{"formula": "V3Mo2", "sg": "I4/mmm", "xc": "vdW-DF3-opt1", "volume per atom [Å³ per atom]": 14}
{"formula": "NaMoCl6", "sg": "R-3", "xc": "r2SCAN", "volume per atom [Å³ per atom]": 25}
{"formula": "AuSb", "sg": "P63/mmc", "xc": "PBEsol", "volume per atom [Å³ per atom]": 23}
{"formula": "B2AsSb", "sg": "R3m", "xc": "BEEF-vdW", "volume per atom [Å³ per atom]": 16}
{"formula": "Nb10CoRh", "sg": "C2/m", "xc": "r2SCAN", "volume per atom [Å³ per atom]": 17}
{"formula": "La2MnCoSi6", "sg": "Amm2", "case": "(001) plane strained biaxially by -1.5%", "xc": "HSE06", "volume per atom [Å³ per atom]": 17}
{"formula": "ordered Hf0.25Ti0.75C", "sg": "Cmmm", "xc": "GFN1-xTB (tight binding)", "volume per atom [Å³ per atom]": 10}
{"formula": "zinc-blende Si0.5Ge0.5", "sg": "F-43m", "case": "at 3 GPa", "xc": "PBEsol", "volume per atom [Å³ per atom]": 21}